Q: What does SevenNet-0 (machine-learned potential) give for HfZrGe2O8 (space group I-4)?
A: The formation energy per atom is -2.59 eV per atom.

Task: estimate the SevenNet-l3i5 (machine-learned potential) result for LaScNb2O8 (space group No. 8).
Answer: formation energy per atom -2.96 eV per atom

Q: What does PBE+D3(BJ) give for NiAs-type SnCu (space group No. 194) (remark: doubtful: it includes the strain energy of another functional's geometry)?
A: The formation energy per atom is -0.03 eV per atom.

Q: What does PET-MAD-S 1.6+D3(BJ) (machine-learned potential) give for Sc4Ga3AlN8 (space group No. 8)?
A: The formation energy per atom is -1.42 eV per atom.